tetragonal CaAl₂HfO₆ (I4̄2m) by mBJ => hole eff. mass (directional harmonic avg.) 1.188 m0
orthorhombic SnGeSeTe (Pmn2₁) by rev-vdW-DF2 (remark: doubtful: the gap is so narrow that the bands may be inverted) => hole eff. mass (directional harmonic avg.) 0.185 m0
MgCd3Zn3O7 (Cm), -1.6% uniaxial strain along [001] by DFT (PBE) => hole eff. mass (directional harmonic avg.) 0.274 m0, total energy per atom referenced to zero strain 1.480 meV per atom, uniaxial stress σ (positive in tension) -1.975 GPa
orthorhombic LuHfNO₂ (Pmma) by mBJ => hole eff. mass (directional harmonic avg.) 0.637 m0
Sn4Se3S5 (Cm) by PBEsol+D3(BJ)-ATM (remark: doubtful) => hole eff. mass (directional harmonic avg.) 0.582 m0
lonsdaleite silicon by SCC-DFTB (tight binding) => hole eff. mass (directional harmonic avg.) 0.209 m0; vs expt.: Si (phase not stated): hole mass = 0.16 m_e (smallest effective mass)
orthorhombic Pb₂TiSnO₆ (Pmm2) by optB88-vdW => hole eff. mass (directional harmonic avg.) 0.624 m0
orthorhombic B₂NP (Amm2), at 2 GPa by rVV10 (remark: doubtful) => hole eff. mass (directional harmonic avg.) 0.488 m0
cubic TiO₂ (titanium dioxide) (Fd3̄m), at 4.5 GPa by DFT (PBEsol) (remark: doubtful) => hole eff. mass (directional harmonic avg.) 1.269 m0; vs expt.: TiO2 (anatase, I41/amd) at ambient pressure: hole mass = 0.8 m_e (298 K)
orthorhombic InB₇N₈ (Cmm2), at 2 GPa by DFT-LDA (remark: doubtful) => hole eff. mass (directional harmonic avg.) 0.697 m0
ZrO2 (Pca21), +2% biaxial strain in the (001) plane, other dimensions held by r2SCAN meta-GGA => hole eff. mass (directional harmonic avg.) 1.968 m0, total energy per atom referenced to zero strain 12.21 meV per atom, mean in-plane stress (negative in compression) 8.466 GPa
ZrSiC2 (P63mc), -2.25% uniaxial strain along [0001], other dimensions held by r2SCAN meta-GGA => hole eff. mass (directional harmonic avg.) 0.750 m0, total energy per atom referenced to zero strain 7.916 meV per atom, uniaxial stress σ (positive in tension) -8.591 GPa